DFT results

r²SCAN+rVV10 on rescaled rev-vdW-DF2 geometries predicts that N out-diffusion at the Al-terminated θ-CuAl2(001) surface (N overlayer of areal density 9.6 nm⁻² (7 atoms per cell), most weakly held atom rising from its optimal site 2.15 to 5 Å beneath the surface to its optimal site no more than 2.15 Å beneath it, remainder left adsorbed) (remark: not checked against measurements; the layer reconstructs the surface, and other reconstructions may be lower; a whole plane shifted sideways, so it may depend on the slab's size; metastable, as a structure with another adatom moved lies lower; a lower minimum on the inner side makes the barrier from there higher; the saddle leads to a state with another adatom moved) has an overall classical barrier height (ZPE excluded) of 1.24 eV. HSE06-D3(BJ)//r²SCAN+rVV10 gives the reaction O-H* + Ti(NMe2)4 → O-Ti(NMe2)3* + HNMe2 (first ligand exchange) on hydroxylated (110) face of rutile SnO2 with 4.7 terminal OH and 4.7 bridging OH per nm² (lateral cell area of 1.29 nm²) (remark: r2SCAN+rVV10 missed its lab check on barriers; no saddle was found; sensitive to the slab's thickness; the barrier from the intact adsorbed state is unknown; the path ends above the lowest product, and the step's own rise may be far lower) an effective energy barrier including the desorption step (largest climb from any state to any later state) of 0.64 eV. rev-vdW-DF2//r²SCAN+rVV10 predicts that the etch step *TaOCl + *Cl → TaOCl2(g) (the Ta is an adatom, and takes Cl from the terrace) on Ta(110) with its terrace covered by 4.9 Cl per nm² (A = 1.23 nm² per surface cell) (remark: not checked against measurements; the open-shell product is less sure) has an overall activation barrier including product desorption (maximum energy increase from any state to a subsequent one) of 4.78 eV. HSE06-D3(BJ)//r²SCAN+rVV10 gives the ligand transfer F* + SiF3Cl → Cl* + SiF4, which hands Cl to a top Ga atom (originally bonded to 3 F and 2 O) on fluorinated β-phase Ga2O3(010) with 11.6 F per square nanometre (A = 1.37 nm² per surface cell) (remark: r2SCAN+rVV10 missed its lab check on barriers; a more strongly bound state lies off this path; includes a rearrangement after desorption; the barrier may be largely the molecule's release from another site; the surface is metastable, as it has a lower form) an overall activation barrier including product desorption (maximum energy increase from any state to a subsequent one) of 0.48 eV. r²SCAN+rVV10 on rescaled rev-vdW-DF2 geometries predicts that diffusion of subsurface H toward the Mo(111) surface (H overlayer of areal density 9.7 nm⁻² (5 atoms per cell), most weakly held atom rising from its optimal site 2.15 to 4.3 Å beneath the surface to its optimal site no more than 2.15 Å beneath it, remainder left adsorbed) (remark: not checked against measurements) has an overall classical barrier height (ZPE excluded) of 0.18 eV. HSE06-D3(BJ)//r²SCAN+rVV10 predicts that the reaction O-H* + (O)2HfCl2* → (O)3HfCl* + HCl (later ligand exchange; following O-H* + HfCl4 → O-HfCl3* + HCl and then O-H* + O-HfCl3* → (O)2HfCl2* + HCl; the grafted Hf is bonded to two O and one OH of the surface) on hydroxylated (0001) surface of α-Al2O3 with a bridging OH density of 15.3 nm⁻² (lateral cell area of 1.37 nm²) (remark: r2SCAN+rVV10 missed its lab check on barriers; a lower path may exist; may be largely strain; the path ends above the lowest product, and the step's own rise may be far lower; the saddle may be that of another motion) has an effective energy barrier including the desorption step (largest climb from any state to any later state) of 2.40 eV. RPBE on rescaled rev-vdW-DF2 geometries predicts that inward diffusion of O at the Mo/Si-terminated tetragonal MoSi2(110) surface (the most weakly bound atom of an adsorbed layer of 5.6 O atoms/nm² (3 per cell), with the others left on the surface, from its most stable site up to 2.15 Å deep to that 2.15 to 4.3 Å deep) (remark: not checked against measurements; metastable, as a structure with another adatom moved lies lower) has an overall classical barrier height (ZPE excluded) of 2.74 eV. HSE06-D3(BJ)//r²SCAN+rVV10 gives the reaction O-H* + Zr(NMe2)4 → O-Zr(NMe2)3* + HNMe2 (first ligand exchange) on hydroxylated monoclinic HfO2(001), with 7.6 bridging OH per nm² (lateral cell size 1.06 nm²) (remark: r2SCAN+rVV10 missed its lab check on barriers; no saddle was found; the barrier from the intact adsorbed state is unknown) an overall Ea (max. rise from any state to a later state, incl. desorption) of 0.49 eV. rev-vdW-DF2 predicts that outward diffusion of N at the Si-terminated C49-TiSi2(021) surface (axes a < c < b, 1.2 N atoms/nm², from its most stable site up to 2.37 Å deep to that on the surface) (remark: not checked against measurements; the real surface would probably be partly covered by its own adatoms) has an overall classical barrier height (ZPE excluded) of 0.90 eV, a ZPE correction to the activation energy of -0.03 eV and a prefactor of the rate constant at 300 °C of 8.1e+12 s⁻¹. RPBE on rescaled rev-vdW-DF2 geometries predicts that diffusion of subsurface C toward the Ru(10-11) surface (carbon at 1.5 atoms per nm², moving from its lowest energy minimum at depths of 2.15 to 4.3 Å to its lowest at depths up to 2.15 Å) (remark: the same calculation in rev-vdW-DF2 missed its lab check) has an overall classical barrier height (ZPE excluded) of 1.54 eV. rev-vdW-DF2//r²SCAN+rVV10 predicts that the etch step (*Si)SiH2F + H(g) → *Si• + SiH3F(g) (H• breaking the last Si-Si back bond) on Si(111), with one H on each top Si atom (1.15 nm² cell) (remark: r2SCAN+rVV10 missed its lab check on barriers; no saddle was found; semilocal DFT tends to lower or remove radicals' barriers) has an overall Ea (max. rise from any state to a later one, incl. desorption) of 0.23 eV. rev-vdW-DF2//r²SCAN+rVV10 predicts that the etch step *NH2 + *NH → *N + NH3(g) (NH3 forming from NH2 and a neighbouring NH; once the site has reacted with 3 HF) on clean ZrN(100) surface (A = 1.36 nm² per surface cell) (remark: not checked against measurements; a better way to the gas may need less; a higher saddle may lie on the way; its electronic state is in doubt; the initial surface may have a lower form; the saddle covers only a later part of the step) has an overall activation barrier including product desorption (maximum energy increase from any state to a subsequent one) of 1.49 eV. r²SCAN+rVV10 predicts that the etch step (*O)3Si(NH2) + HF(g) + H2O(g) → (*O)2SiF(NH2) + *OH + H2O(g) (HF breaking the Si-O back bond, with H2O as the proton's relay) on α-cristobalite SiO2(101) with 4.9 NH2 per nm² (1.63 nm² cell) (remark: this method missed its lab check on barriers; a better way to the gas may need less; a lower path may exist; the surface is metastable, as it has a lower form) has an overall Ea (max. rise from any state to a later one, incl. desorption) of 1.77 eV. HSE06-D3(BJ)//r²SCAN+rVV10 gives the reaction Ga-N-H* + TiCl4 → Ga-N-TiCl3* + HCl (next cycle's ligand exchange; following N-H* + GaMe3 → N-GaMe2* + CH4 and then N-GaMe2* + NH3 → N-GaMe(NH2)* + CH4 and then N-GaMe(NH2)* + NH3 → N-Ga(NH2)2* + CH4; the grafted Ga is bonded to one N and one NH2 of the surface) on β-Si3N4(0001) (NH2: 6.0/nm², NH: 6.0/nm²) (lateral cell size 1.50 nm²) (remark: r2SCAN+rVV10 missed its lab check on barriers; a higher saddle may lie on the way; the path ends above the lowest product, and the step's own rise may be far lower) an overall Ea (max. rise from any state to a later state, incl. desorption) of 1.86 eV. rev-vdW-DF2//r²SCAN+rVV10 gives the etch step *OH + *OH → *O + H2O(g) (H2O forming from OH and a neighbouring OH; once the site has reacted with 2 HBr) on clean NiO(100) surface (A = 1.38 nm² per surface cell) (remark: not checked against measurements; a higher saddle may lie on the way; includes a rearrangement after desorption; no Hubbard U; the initial surface may have a lower form) an overall activation barrier including product desorption (maximum energy increase from any state to a subsequent one) of 0.83 eV. r²SCAN+rVV10 on rescaled rev-vdW-DF2 geometries gives outward diffusion of hydrogen at the ferromagnetic Ni(100) surface (hydrogen at 1.8 atoms per nm², moving from its lowest energy minimum at depths of 2.15 to 4.3 Å to its lowest at depths up to 2.15 Å) (remark: the same calculation in rev-vdW-DF2 missed its lab check) an overall classical barrier height (ZPE excluded) of 0.48 eV. RPBE//r²SCAN+rVV10 predicts that the etch step *Zn + *OH + HI(g) → *Zn-I + H2O(g) (HI turning OH into H2O) on hydroxylated wurtzite ZnO(10-10), with 3.0 terminal OH, 3.0 bridging OH and 3.0 H2O per nm² (1.34 nm² cell) (remark: not checked against measurements; no saddle was found; the barrier from the intact adsorbed state is unknown) has an overall Ea (max. rise from any state to a later one, incl. desorption) of 0.00 eV. ωB97M-V//r²SCAN+rVV10 gives the etch step *W + *OH + HF(g) → *W-F + H2O(g) (HF turning OH into H2O; once the site has reacted with 1 HF) on WO3(001) (monoclinic phase, bare surface) (A = 1.08 nm² per surface cell) (remark: not checked against measurements; a better way to the gas may need less; the barrier may be largely the molecule's release from another site) an overall activation barrier including product desorption (maximum energy increase from any state to a subsequent one) of 2.25 eV. RPBE//r²SCAN+rVV10 predicts that the ligand transfer F* + BCl3 → Cl* + BFCl2, which hands Cl to a top Hf atom (originally bonded to 6 F; already with 1 Cl in place of as many F) on HfF4(100) surface (A = 1.52 nm² per surface cell) (remark: r2SCAN+rVV10 missed its lab check on barriers; a more strongly bound state lies off this path; no saddle was found) has an overall activation barrier including product desorption (maximum energy increase from any state to a subsequent one) of 0.88 eV. HSE06-D3(BJ)//r²SCAN+rVV10 gives the ligand transfer F* + Ga(NMe2)3 → NMe2* + GaF(NMe2)2, which hands NMe2 to a top Li atom (originally bonded to 5 F) on LiF(100) (1.18 nm² cell) (remark: r2SCAN+rVV10 missed its lab check on barriers; a higher saddle may lie on the way; a lower path may exist; no saddle was found; the product has a lower form) an overall activation barrier including product desorption (maximum energy increase from any state to a subsequent one) of 4.38 eV.